formula	symmetry	theory	volume-normalised absorption cross-section of a small spherical particle in water over 400–700 nm [μm²/μm³]	volume-normalised absorption cross-section of a small spherical particle in water over 700–1350 nm [μm²/μm³]
orthorhombic Ag2TeSe3	#71	r2SCAN	16	2.8
tetragonal ZrTa4Ru5	#123	r2SCAN	8.4	5.7
CrFeRh	I4mm	r2SCAN	10	2.4
Zr3GaCN	P-3m1	r2SCAN	17	5.2
Ba3Pd2P2	Immm	r²SCAN+rVV10	15	5.0
Ta2WSe6	C2/m	r²SCAN+rVV10	12	5.6
orthorhombic CaMg2Zn	#63	r2SCAN	14	4.3
tetragonal La2RuPt3Ga4	#115	r2SCAN	19	5.4
trigonal HfZr3C2Te2	#156	r2SCAN	18	6.0
tetragonal Ba2MgAu4Si3	#115	r2SCAN	19	7.5
tetragonal Ca2Pd3AgSn4	#115	r2SCAN	36	4.4
Zr3Cu4Sn6	I4/mmm	r2SCAN	12	4.1
orthorhombic La3RuC3	#63	r2SCAN	13	7.2
hexagonal LaPdCu	#187	r2SCAN	17	7.1
Hf3TiN2	Amm2	r2SCAN	16	7.5
tetragonal ZrNb2Mn3	#123	r2SCAN	14	5.7
Y2Pt9Al16	Immm	r2SCAN	18	5.7
orthorhombic Ca3Si4	#71	r2SCAN	11	13
V4ZnGaC2	P-6m2	r2SCAN	13	5.1
monoclinic NiCoSe4	#10	r²SCAN+rVV10	16	5.0
hexagonal Th6CoTl2	#189	r2SCAN	13	3.0
Ir2AuSi4	R-3m	r2SCAN	18	6.9
hexagonal Ti3Mn3SiAs2	#189	r2SCAN	15	4.4
La2U2Se9	Pmma	r²SCAN+rVV10	14	8.3